Computed values

Ga3AlN2P2 in R3m, (11-20) surface, 7.0 Å film / r2SCAN+SOC / calculated band gap Eg 1.30 eV
orthorhombic AgRbO2 in Cmcm, no. 63, (100) face, slab thickness = 9.3 Å / HSE06 / calculated band gap Eg 2.43 eV
orthorhombic AgAu2 in Cmcm, no. 63, (100) face, slab thickness = 10.2 Å / HSE06 / calculated band gap Eg 0.00 eV
orthorhombic BiIn2Te in Cmcm, no. 63 / HSE06 / calculated band gap Eg 0.00 eV
USeO5 in P21/m, sheet, 2 layers / HISS / calculated band gap Eg 5.29 eV
trigonal Ni2Co3Rh in P3m1, no. 156, (11-20) face, slab thickness = 3.8 Å / PBEsol / calculated band gap Eg 0.00 eV
Ni2AgIn2 in P-3m1, (11-20) surface, 8.6 Å film / HISS / calculated band gap Eg 0.00 eV
rhombohedral YHBrI in R3m, no. 160, 2D sheet, 1L nanosheet / HSE06+D3 / calculated band gap Eg 4.41 eV
cubic TlCdLi2 in F-43m, no. 216, (110) face, slab thickness = 9.5 Å / r2SCAN+D4 / calculated band gap Eg 0.00 eV
orthorhombic SnLa2O5 in Pbam, no. 55 / SCAN+rVV10 / calculated band gap Eg 2.78 eV
rhombohedral AgBa2Si in R3m, no. 160, (11-20) face, slab thickness = 6.8 Å / HSEsol / calculated band gap Eg 0.00 eV
Sc3GaO in P63/mmc, (10-10) surface, 21.0 Å film / HSE06 / calculated band gap Eg 0.00 eV
monoclinic TaCu2LiSeS3 in Cm, no. 8 / HSE06 / calculated band gap Eg 2.79 eV
trigonal BiIn5Ag2Ni2 in P3m1, no. 156, (11-20) face, slab thickness = 6.8 Å / HISS / calculated band gap Eg 0.00 eV
TiTl2LiCl6, (10-10)-oriented film, film thickness ~12 Å, plane indexed on the ordered lattice / HSE06 (remark: doubtful) / calculated band gap Eg 2.58 eV
orthorhombic IrYSi in Pnma, no. 62, (010) face, slab thickness = 6.3 Å / HSE06 / calculated band gap Eg 0.00 eV; vs observed: bulk IrYSi (Pnma): band gap = 0 eV (a metal, no gap)
orthorhombic VZr2CN2 in Imm2, no. 44, (010) face, slab thickness = 9.0 Å / AM05 / calculated band gap Eg 0.00 eV
orthorhombic SnSr2 in Pnma, no. 62, (001) face, slab thickness = 20.0 Å / HSEsol / calculated band gap Eg 0.40 eV
monoclinic AlLaO3 in C2/c, no. 15, (001) face, slab thickness = 11.3 Å / HSE06 / calculated band gap Eg 4.61 eV; vs observed: bulk AlLaO3 (perovskite, R-3c): band gap = 5.6 eV
SnSi3C in R3m, (11-20) surface, 5.5 Å film / PBEsol / calculated band gap Eg 0.00 eV
monoclinic Al5InTe3Se3 in Cm, no. 8 / M08-SO / calculated band gap Eg 4.17 eV
monoclinic V2O5 in C2/m, no. 12, 2D sheet, 2L / r²SCAN / calculated band gap Eg 2.37 eV; vs observed: bulk V2O5 (orthorhombic, Pmmn): optical gap = 2.2 eV (single crystal, optical absorption edge)
cubic AgMgP in F-43m, no. 216, (110) face, slab thickness = 6.4 Å / TASK / calculated band gap Eg 1.06 eV
rhombohedral TlAsF6 in R-3, no. 148 / HSE06 / calculated band gap Eg 6.51 eV
BaZrP2 in R-3m, (11-20) surface, 9.8 Å film / r2SCAN+SOC / calculated band gap Eg 0.00 eV
rhombohedral Au2PdMg4 in R-3m, no. 166 / LDA / calculated band gap Eg 0.00 eV
tetragonal Ga2Ni2RuFeMn2 in P-4m2, no. 115 / HISS / calculated band gap Eg 0.00 eV
Bi5SbS3Te6 in Cm / HSE06+D3(BJ) / calculated band gap Eg 0.79 eV
Cd2Hg2ZnS5 in I-4m2, (100) surface, 8.1 Å film / HSEsol / calculated band gap Eg 2.07 eV
MgCdSe2 in I-42d / HSE06 / calculated band gap Eg 2.51 eV
BaCu2Sb2 in P4/nmm, (100) surface, 6.9 Å film / HISS / calculated band gap Eg 0.00 eV
rhombohedral In4CdSb4S in R3m, no. 160, (11-20) face, slab thickness = 4.5 Å / r2SCAN+D3(BJ)-ATM / calculated band gap Eg 1.46 eV